Computed values

Zr(N(CH3)2)2Cp adsorbed on Al-terminated D023-ZrAl3(110) by optB88-vdW//rev-vdW-DF2 (remark: the same calculation in rev-vdW-DF2 missed its lab check) => formation energy relative to Zr(s), CH4(g), NH3(g) and H2(g) 4.88 eV
single silicon vacancy near the boundary between SiO2 and (110) Si0.75Ge0.25 epitaxially strained to Si, 2.6 Å into the Si0.75Ge0.25 from interface 2, at a site bonded to 2 Ge + 2 Si, Fermi level at the VBM of Si0.75Ge0.25, against Si by r2SCAN (remark: one site in one model; not checked against measurements) => E^f (q = -1) 3.65 eV, E^f (q = -2) 4.30 eV
SiH3SiHSiH3* on Si-terminated TaSi2(10-12) precovered by N(CH3)2* at 3.9 nm⁻², 1.53 nm² cell by r2SCAN+rVV10//rev-vdW-DF2 (remark: the same calculation in rev-vdW-DF2 missed its lab check on clean surfaces; the layer rearranges into a higher form than its reference, and a lower one may exist; an adsorbed state may be short-lived) => formation energy relative to SiH4(g) and H2(g) -0.69 eV
oxygen vacancy in amorphous SnO2, mean over sites, Fermi level at the conduction band minimum, against ½O2 by r2SCAN (remark: a learned potential made the glass; not checked against measurements; some of its traps are shallow in r2SCAN, and may ionise in a larger cell; at some sites another trap is over 1 eV lower) => defect formation energy E^f[X^q] for q = 0 3.29 eV
near-interfacial O_i defect in an a-Al2O3/a-InGa3Zn2O8 stack, 4.4 Å into the amorphous InGa3Zn2O8 from interface 1, bonded to 1 In + 2 O at charge +2, bonded to 1 Ga + 1 In + 1 Zn at charge -2, Fermi level at the VBM of amorphous InGa3Zn2O8, against O2 molecules by HISS (remark: one site in one model; its depth differs with its charge; not checked against measurements) => E^f (q = +2) -2.32 eV, E^f (q = +1) -0.90 eV
AlH(CH3) on the Al-terminated (10-11) surface of Ni2Al3 by RPBE//rev-vdW-DF2 (remark: the same calculation in rev-vdW-DF2 missed its lab check) => formation energy with respect to solid Al and gas-phase CH4 -0.12 eV
Ti(HCl)(NH2)CpCl2 adsorbed on N/Ti-terminated TiN(100) by r2SCAN+rVV10//rev-vdW-DF2 (remark: the same calculation in rev-vdW-DF2 missed its lab check; some starts fell apart, so it may be short-lived) => reaction energy of formation from solid titanium and the gases CH4, HCl, NH3 and H2 -0.63 eV
interstitial H near the interface of amorphous HfO2 on amorphous In3GaZn2O8, 5.6 Å into the amorphous HfO2 from interface 2, bonded to 1 Hf + 1 O at charge +1, bonded to 2 Hf at charge -1, Fermi level at the VBM of amorphous In3GaZn2O8, against H2 molecules by HSE06 (remark: one site in one model; its depth differs with its charge; not checked against measurements) => E^f (q = -1) 3.86 eV
IrH(PF3)3 on P-precovered Ir(111) (5.0 P/nm²), 1.61 nm² cell by RPBE//rev-vdW-DF2 (remark: the same calculation in rev-vdW-DF2 missed its lab check on clean surfaces) => formation energy relative to Ir(s), HF(g), PH3(g) and H2(g) -4.43 eV, coverage-induced change in adsorption energy from the clean surface (positive if weaker) 0.78 eV
C2H5 adsorbed on Al-terminated Al3Ta(110) precovered with 4.3 C2H5 per nm², 1.4 nm² cell by optB88-vdW//rev-vdW-DF2 (remark: the same calculation in rev-vdW-DF2 missed its lab check on clean surfaces) => formation energy relative to CH4(g) and H2(g) 1.34 eV, coverage-induced change in adsorption energy from the clean surface (positive if weaker) 0.41 eV
interstitial H near the interface of amorphous Al2O3 on β-Ga2O3(-201), 4.3 Å into the β-Ga2O3 from interface 1, bonded to 1 O at charge +1, bonded to 2 Ga at charge -1, Fermi level at the VBM of β-Ga2O3, against H2 molecules by r2SCAN (remark: one site in one model; not checked against measurements) => E^f (q = +1) -2.10 eV, E^f (q = -1) 4.75 eV
interstitial C near the SiO2 interfaces with the +c and −c polar faces of 4H-SiC (interface model 3), 5.4 Å into the 4H-SiC from interface 2, the C face, (000-1), of 4H-SiC against SiO2, bonded to 1 C + 2 Si at charge +2, bonded to 4 Si at charge -2, Fermi level at the VBM of 4H-SiC, against graphite by HISS (remark: one site in one model; not checked against measurements) => E^f (q = +2) 3.86 eV, E^f (q = +1) 4.77 eV, E^f (q = 0) 6.47 eV, E^f (q = -1) 9.61 eV